With transition-state theory on rev-vdW-DF2//r2SCAN+rVV10, we obtain for the reaction Hf(NEtMe)4 → Hf(NEtMe)3* + NEtMe* (with further changes of bonds; Hf(NEtMe)4 = tetrakis(ethylmethylamido)hafnium) on hydroxylated m-HfO2(-111) (2.3 terminal OH/nm², 2.3 bridging OH/nm²) (surface cell area 1.31 nm², p = 10 Pa) (remark: this method missed its lab check on sticking probabilities; crowded by its periodic images; other bonds change too; the product can fall back, so it assumes a further step that takes 1 s; with estimated vibrations) a log10 of the net rate per site in s⁻¹ at 150 °C, ignoring competing reactions of 2.2, a log10 of the net rate per site in s⁻¹ at 250 °C, ignoring competing reactions of 0.0, a log10 of the net rate per site in s⁻¹ at 350 °C, ignoring competing reactions of -1.5 and a log10 of the net rate per site in s⁻¹ at 450 °C, ignoring competing reactions of -3.5.